Computed values

According to vdW-DF2, H2Se on the bare tungsten (110) surface (coverage 0.88 per nm², intact) (remark: at best metastable, as a reacted form is lower in r2SCAN+rVV10) has a shortest interfacial Se-W bond, adsorbate Se to substrate W of 2.81 Å.